First-principles data

r2SCAN+U run on Sr2FeO3Cl (P4/nmm), at T = 600 K finished: median mean free path (MFP) of heat-conducting phonons = 8.3 nm, median group velocity v_g of the heat carriers = 2.7 km s⁻¹, median relaxation time of heat-carrying phonons = 2.8 ps
r2SCAN+U run on ZnVSiO5 (P-1), at T = 300 K finished: median mean free path (MFP) of heat-conducting phonons = 15 nm, median group velocity v_g of the heat carriers = 3.3 km s⁻¹, median relaxation time of heat-carrying phonons = 5.0 ps
DFT (r2SCAN) run on Sr2Al6O11 (Pnnm), at T = 600 K finished: median mean free path (MFP) of heat-conducting phonons = 1.7 nm, median group velocity v_g of the heat carriers = 2.4 km s⁻¹, median relaxation time of heat-carrying phonons = 0.92 ps
DFT (r2SCAN) run on RbLu(SO4)2 (P2/c), at T = 300 K finished: median mean free path (MFP) of heat-conducting phonons = 11 nm, median group velocity v_g of the heat carriers = 2.1 km s⁻¹, median relaxation time of heat-carrying phonons = 5.1 ps
DFT (r2SCAN) run on ScAl2CON (R-3m), at T = 300 K finished: median mean free path (MFP) of heat-conducting phonons = 93 nm, median group velocity v_g of the heat carriers = 5.5 km s⁻¹, median relaxation time of heat-carrying phonons = 16 ps
DFT (r2SCAN) run on BaVO3Cl (Pnma), at T = 300 K finished: median mean free path (MFP) of heat-conducting phonons = 5.1 nm, median group velocity v_g of the heat carriers = 2.4 km s⁻¹, median relaxation time of heat-carrying phonons = 2.4 ps
r2SCAN+U run on CrOF3 (P4_1), at T = 300 K finished: median mean free path (MFP) of heat-conducting phonons = 5.7 nm, median group velocity v_g of the heat carriers = 2.3 km s⁻¹, median relaxation time of heat-carrying phonons = 2.4 ps
r2SCAN+rVV10 run on TlHoSe2 (R-3m), at T = 300 K finished: median mean free path (MFP) of heat-conducting phonons = 9.8 nm, median group velocity v_g of the heat carriers = 1.5 km s⁻¹, median relaxation time of heat-carrying phonons = 7.2 ps
DFT (r2SCAN) run on Al2Ge2O7 (C2/c), at T = 600 K finished: median mean free path (MFP) of heat-conducting phonons = 47 nm, median group velocity v_g of the heat carriers = 3.6 km s⁻¹, median relaxation time of heat-carrying phonons = 11 ps
DFT (r2SCAN) run on γ-WO3, at T = 300 K finished: median mean free path (MFP) of heat-conducting phonons = 15 nm, median group velocity v_g of the heat carriers = 2.8 km s⁻¹, median relaxation time of heat-carrying phonons = 4.1 ps
r2SCAN+U run on CaVO2 (R-3m), at T = 600 K finished: median mean free path (MFP) of heat-conducting phonons = 19 nm, median group velocity v_g of the heat carriers = 4.0 km s⁻¹, median relaxation time of heat-carrying phonons = 4.4 ps
r2SCAN+rVV10 run on CaLa2Te4 (P2/m), at T = 600 K finished: median mean free path (MFP) of heat-conducting phonons = 13 nm, median group velocity v_g of the heat carriers = 1.4 km s⁻¹, median relaxation time of heat-carrying phonons = 8.9 ps